Y4AuCd [No. 123] / DFT-PBEsol / elastic stiffness constant C33 59.85 GPa / elastic stiffness constant C44 34.40 GPa / νH 0.316 / polycrystalline P-wave velocity 3.535 km/s / polycrystalline transverse sound velocity 1.836 km/s / elastic-constant Debye temperature TD 205.6 K
IrTeBr [No. 156] / DFT (LDA) / elastic stiffness constant C33 24.09 GPa / elastic stiffness constant C44 13.71 GPa / νH 0.270
AuAg4 [No. 139] / DFT-PBEsol / elastic stiffness constant C33 155.1 GPa / elastic stiffness constant C44 50.73 GPa / νH 0.379 / polycrystalline P-wave velocity 3.745 km/s / polycrystalline transverse sound velocity 1.653 km/s / elastic-constant Debye temperature TD 217.3 K
Ni5Sn2 [No. 123], fixed Pt5Sn2 cell / DFT-PBEsol / elastic stiffness constant C33 54.76 GPa / elastic stiffness constant C44 27.36 GPa / νH 0.177 / polycrystalline P-wave velocity 2.884 km/s / polycrystalline transverse sound velocity 1.807 km/s / elastic-constant Debye temperature TD 229.1 K
Pt2ZnGa2 [P-3m1] / DFT-PBEsol / elastic stiffness constant C33 266.7 GPa / elastic stiffness constant C44 45.22 GPa / νH 0.362 / polycrystalline P-wave velocity 4.226 km/s / polycrystalline transverse sound velocity 1.967 km/s / elastic-constant Debye temperature TD 261.7 K
Y3Ru2Au [No. 123] / DFT-PBEsol / elastic stiffness constant C33 158.7 GPa / elastic stiffness constant C44 40.62 GPa / νH 0.327 / polycrystalline P-wave velocity 4.326 km/s / polycrystalline transverse sound velocity 2.193 km/s / elastic-constant Debye temperature TD 269.5 K
BaAgTeF [No. 129] / DFT-PBEsol / elastic stiffness constant C33 51.01 GPa / elastic stiffness constant C44 16.83 GPa / νH 0.336 / polycrystalline P-wave velocity 3.268 km/s / polycrystalline transverse sound velocity 1.624 km/s / elastic-constant Debye temperature TD 188.6 K
Y6Ga3O2 [No. 139] / DFT-r2SCAN / elastic stiffness constant C33 134.3 GPa / elastic stiffness constant C44 31.48 GPa / νH 0.273 / polycrystalline P-wave velocity 5.061 km/s / polycrystalline transverse sound velocity 2.828 km/s / elastic-constant Debye temperature TD 332.5 K